First-principles data

- clean Si(001)-2×1, reaction H2O(g) → OH* + H* (dissociative adsorption; OH goes to the Si atom and H to the Ge atom) at neighbouring atoms of two dimers in one row (bare Si and bare Ge), 2.36 nm² cell: rev-vdW-DF2//r2SCAN+rVV10 (remark: r2SCAN+rVV10 missed its lab check on barriers; the adsorbed state is at another site; the path was followed in a higher electronic state) activation barrier (from the adsorbed state) 0.49 eV
- amorphous indium gallium zinc oxide with an atomic ratio of In:Ga:Zn = 2:1:3, Zn atom (bonded to 4 O at 1.92 to 2.04 Å), undefected host, quenched structure no. 1: LAK on r2SCAN geometries (remark: such values missed their lab check; a learned potential made the glass) quadrupole coupling C_Q of ⁶⁷Zn 30.6 MHz
- oxygen vacancy (V_O) in the vicinity of the SiO2/Si(111) interface, at a depth of 5.6 Å in amorphous SiO2 from interface 2, 2-fold coordinated by Si: r2SCAN (remark: one site in one model; one charge is only metastable; the same calculation in HSE06 missed its lab check) transition level above valence band of Si (+2/+1) -0.52 eV, transition level above valence band of Si (+2/0) -1.58 eV, transition level above valence band of Si (+1/0) -2.64 eV
- beta-Si3N4 (space group P63/m), interstitial C, net spin 1 μB at charge +1 and 2 μB at charge 0, in a metastable form at charge +1: DD-r2SCAN mass-weighted displacement ΔQ between the charge states (+1/0) 8.56 amu^½ Å, largest displacement of an atom between the charge states (+1/0) 1.99 Å
- diamond cubic silicon (space group Fd-3m, cubic), N interstitial adjacent to a substitutional Sn dopant, charge -1, Cs symmetry, local vibrational mode: the highest of 3: RPBE at r2SCAN's lattice harmonic wavenumber (64-site cell, one k-point) 900 cm-1
- c-[C(C(CH2)2)CHCHC(CH3)CHCH] adsorbed on Ru(10-15): rev-vdW-DF2 (remark: this method missed its lab check) formation energy (against CH4(g) and H2(g)) 6.22 eV
- HBr adsorbed on Mo(110) precovered with 3.6 Br per nm², 1.12 nm² cell: optB88-vdW//rev-vdW-DF2 (remark: the same calculation in rev-vdW-DF2 missed its lab check on clean surfaces) adsorption energy (negative if bound) -0.53 eV, change in adsorption energy from the clean surface (positive if weaker) -0.03 eV
- HCOOH on hydroxyl-covered wurtzite ZnO (10-10) with μ1-OH, bridging OH and H2O densities of 3.0, 3.0 and 3.0 nm⁻², respectively, molecularly adsorbed at 0.75 per nm²: rev-vdW-DF2//r2SCAN+rVV10 (remark: not checked against measurements; at best metastable, as a reacted form is lower in r2SCAN+rVV10) adsorption energy (negative if bound) -0.73 eV
- a-InGaZnO4 (low density, 5.53 g/cc), O atom (bonded to 2 In, 1 Ga and 1 Zn at 1.88 to 2.41 Å), undefected host, quenched structure no. 3: r2SCAN with semicore states (remark: such values missed their lab check; a learned potential made the glass) quadrupole coupling C_Q of ¹⁷O 2.90 MHz
- NiAl (nickel monoaluminide) (space group Pm-3m, cubic), vacancy-assisted Ru migration, substituting for Ni, as a complex with a vacant Ni site: PBEsol on r2SCAN geometries (remark: the same calculation in r2SCAN missed its lab check) activation energy of diffusion at a fixed vacancy concentration 3.39 eV
- amorphous indium gallium zinc oxide with an atomic ratio of In:Ga:Zn = 2:3:1, O atom (bonded to 1 In, 2 Ga and 1 Zn; 3.09 Å from the defect) at interstitial H (charge +1; as a hydroxyl; nearest metals Ga at 2.6 Å, Zn at 2.6 Å, Ga at 2.6 Å, Ga at 2.9 Å and Ga at 3.3 Å): r2SCAN (remark: not checked against measurements; a learned potential made the glass; without the cell's charged background, about 0.2 eV higher per unit of positive charge; with the core hole its sign may differ) initial-state O 1s binding-energy shift (relative to its element's mean in the defect-free film) 0.58 eV, initial-state O 1s binding-energy shift (relative to the same atom without the defect) 0.40 eV
- clean NiSi(010) (Pnma setting, b the shortest axis), Cl atom (bonded to Si of the surface) of reacted TiCl4 (split into Cl3Ti (on Ni and Si) and Cl (on Si)), areal coverage of 0.89 per square nanometer: r2SCAN ΔSCF on r2SCAN+rVV10 geometries (remark: its lab check passed, but had no case like this; the thin slab distorts; the surface is metastable, as it has a lower form; other products may be lower) core-level Cl 2p3/2 binding energy (from the Fermi level, calibrated to one measured line) 198.40 eV
- an isolated pair of neutral S and Nb atoms, lowest electronic state found, spin-unrestricted: scalar-relativistic r2SCAN net number of unpaired spins (0.5 Å apart) 1, net number of unpaired spins (0.6 Å apart) 1, net number of unpaired spins (0.7 Å apart) 1, net number of unpaired spins (0.8 Å apart) 1, net number of unpaired spins (0.9 Å apart) 1, net number of unpaired spins (1 Å apart) 1
- fluorite CoSi2(111)/CoSi2(111) interface (Si termination on both sides) with 8.2 × 10¹⁴ B atoms/cm², order bottom → top, close-packed rows parallel, leads in twin relation: r2SCAN (remark: an idealized interface) mean Bader charge of the interlayer's B atoms -0.13 e, shortest B-Si distance 2.48 Å, shortest B-Co distance 1.91 Å
- hydroxylated (101) surface of α-cristobalite SiO2, 4.9 OH nm⁻², all single silanols, reaction O-Hf(NEtMe)3* + iPrOH → O-Hf(NEtMe)2(OiPr)* + HNEtMe (co-reactant's ligand exchange; following O-H* + Hf(NEtMe)4 → O-Hf(NEtMe)3* + HNEtMe; the grafted Hf is bonded to one O and one OH of the surface), surface cell area 1.63 nm²: r2SCAN+rVV10 (remark: the saddle covers only part of the step) zero-point correction to the activation barrier (from the adsorbed state) -0.11 eV, zero-point correction to the transition-state energy (relative to the separated reactants) -0.07 eV
- gas-phase dissociative ionization e⁻ + Si(iPr)F3 → SiF3⁺ + iPr + 2 e⁻: ωB97M-V//ωB97X-D3(BJ) (remark: not checked against measurements) thermochemical threshold energy at 0 K 13.07 eV